{"formula": "antifluorite Li2O", "case": "(110) facet, thickness t = 11.3 Å", "xc": "PBEsol+D3(BJ)", "electron affinity (EA) [eV]": 1.37}
{"formula": "KNaMg2P2", "sg": "P4mm", "xc": "HSE", "computed largest spacing between adjacent energy levels near the Fermi level [eV]": 2.196, "computed energy of the lowest unoccupied state relative to the highest occupied state [eV]": 2.196}
{"formula": "MoGeO4", "sg": "I41md", "xc": "r²SCAN", "magnetic moment per atom [μB per atom]": 0.33}
{"formula": "NiAl3", "sg": "Pmmm", "xc": "GGA-PBEsol", "electronic DOS in a window of about ±0.4 eV centered on the Fermi energy [states/eV per atom]": 0.415}
{"formula": "FeCo2Ga", "sg": "Fm-3m", "case": "Ge substituting for Fe, 1 in 8", "xc": "GGA-PBEsol", "electronic DOS in a window of about ±0.4 eV centered on the Fermi energy [states/eV per atom]": 0.494, "spin polarization around the Fermi energy [%]": -5.07, "cell spin magnetic moment [μ_B]": 36.05, "maximum site-projected spin moment [μ_B]": 2.784}
{"formula": "Pb2SeTe", "sg": "C2/m", "case": "(010) surface, 17.8 Å film", "xc": "LDA", "remark": "doubtful: it includes the strain energy of another functional's geometry", "E_surf [J m-2]": 0.45}
{"formula": "ZrAuGa", "sg": "P-6m2", "case": "(11-20) facet, thickness t = 4.3 Å", "xc": "GGA-PBEsol", "E_surf [J m-2]": 1.67}
{"formula": "celestine (SrSO4)", "sg": "Pnma", "case": "(001) surface, 10.3 Å film", "xc": "GGA-PBEsol", "IP [eV]": 7.05}
{"formula": "Ga2B3N5", "sg": "Cm", "case": "Al_Ga (site 1 of 2), 1/6 substitution", "xc": "HSE", "computed largest spacing between adjacent energy levels near the Fermi level [eV]": 4.231, "computed energy of the lowest unoccupied state relative to the highest occupied state [eV]": 4.231}
{"formula": "RuCo2Ni3Al6", "sg": "P2/m", "xc": "GGA-PBEsol", "minimum distance between any two atoms [Å]": 2.454}
{"formula": "PdNi2Ge2", "sg": "P1", "xc": "MS-PBEl", "electronic DOS in a window of about ±0.4 eV centered on the Fermi energy [states/eV per atom]": 0.419}
{"formula": "Sr2SnO4", "sg": "Cmce", "case": "(110) facet, thickness t = 13.0 Å", "xc": "TASK", "IP [eV]": 5.27}